DFT results

r2SCAN+rVV10 run on diamond(100)-(2×1):F, one F per dimer carbon atom, etch step (*C)2(*CF)CF + HF(g) → (*C)(*CF)CF2 + *CH (HF breaking the C-C back bond), periodic slab with a lateral area of 1.01 nm² finished: C-F distance at the transition state (a bond that the reaction forms) = 1.85 Å, C-H distance at the transition state (a bond that the reaction forms) = 1.28 Å, scissile F–H bond length in the transition structure = 1.15 angstrom, TS bond distance of the C–C bond cleaved in the reaction = 2.23 angstrom, lower limit of the transition-state imaginary vibrational frequency = 1258 cm-1